Computed values

crystal; case; theory; remark; solute-induced increase in specific grain boundary resistance [fΩ m²]; resistance-area product [fΩ m²]; 1 − T̄ (T̄ = mean electron transmission probability) [%]; areal Landauer conductance [×10¹⁵ S/m²]
hcp Ru (10-13)[1-210] symmetrical tilt grain boundary containing F; substituting for Ru, 4.5 solute atoms per nm²; r²SCAN + Landauer transport; "this method missed its lab check on pure metals' clean boundaries; may not be converged"; 0.34; 0.658; 53.7; 0.8159
Zn at the Σ5 (310)[001] symmetric tilt grain boundary in fcc Rh; substituting for Rh, 4.38 solute atoms per nm²; PBEsol + Landauer transport; "the same calculation in r2SCAN missed its lab check on pure metals' clean boundaries; may not be converged"; 0.145; 0.688; 61.8; 0.8979
Mn-for-Si substitution at the (131) twin boundary of C54-TiSi2; 2.74 solute atoms per nm², with a the shortest axis and c the longest; PBEsol + Landauer transport; "the same calculation in r2SCAN missed its lab check on pure metals' clean boundaries; what a magnetic solute adds depends strongly on the functional; may not be converged"; 0.11; 2.03; 55.9; 0.2750
interstitial O at the Σ5 (310)[001] symmetric tilt grain boundary in θ-CuAl2; 1.1 solute atoms per nm²; LAK + Landauer transport; "the same calculation in r2SCAN missed its lab check on pure metals' clean boundaries; may include another fault beside the boundary; may not be converged"; 0.162; 0.686; 38.4; 0.5599
L12 Al3Sc Σ5 (310)[001] symmetric tilt boundary with Mg replacing Sc; 0.95 solute atoms per nm²; LAK + Landauer transport; "the same calculation in r2SCAN missed its lab check on pure metals' clean boundaries; may not be converged"; -0.040; 1.77; 50.5; 0.2857
P at the Σ5 (310)[001] symmetric tilt grain boundary in bcc W; interstitial, 3.15 solute atoms per nm²; PBEsol + Landauer transport; "the same calculation in r2SCAN missed its lab check on pure metals' clean boundaries; the solute changed the boundary's structure; may not be converged"; 0.060; 1.08; 50.8; 0.4683
Ru on the Si site at the (101) twin boundary in MnP-type NiSi; 0.99 solute atoms per nm²; LAK + Landauer transport; "the same calculation in r2SCAN missed its lab check on pure metals' clean boundaries; a lower structure may exist; may not be converged"; 0.78; 2.53; 61.0; 0.2408
B-doped Σ5 (001) twist grain boundary of fcc Cu; interstitial, 1.56 solute atoms per nm²; PBEsol + Landauer transport; "the same calculation in r2SCAN missed its lab check on pure metals' clean boundaries; the solute changed the boundary's structure; may not be converged"; 0.029; 0.189; 17.4; 0.9173
substitutional Cu on the Ni site at the Σ5(210)[001] symmetric tilt grain boundary of CsCl-type NiAl; 2.73 solute atoms per nm²; r²SCAN + Landauer transport; "this method missed its lab check on pure metals' clean boundaries; may not be converged"; 0.047; 0.864; 46.8; 0.5417
N-decorated Σ3(112)/[1-10] STGB in fcc-Ir; interstitial, 2.76 solute atoms per nm²; LAK + Landauer transport; "the same calculation in r2SCAN missed its lab check on pure metals' clean boundaries; the solute changed the boundary's structure; may not be converged"; -0.036; 0.567; 52.7; 0.9298
Ag-doped Σ11(113)[1-10] symmetric tilt grain boundary in bcc Mo; substituting for Mo, 3.04 solute atoms per nm²; PBEsol + Landauer transport; "the same calculation in r2SCAN missed its lab check on pure metals' clean boundaries; may not be converged"; 0.208; 1.03; 56.3; 0.5495
substitutional Ti on the Al site of the Σ9(221)[1-10] symmetric tilt grain boundary in CsCl-type RuAl; 1.25 solute atoms per nm²; r²SCAN + Landauer transport; "this method missed its lab check on pure metals' clean boundaries; the solute hardly binds there; the solute's site lies off the boundary plane; may not be converged"; 0.084; 0.934; 56.3; 0.6025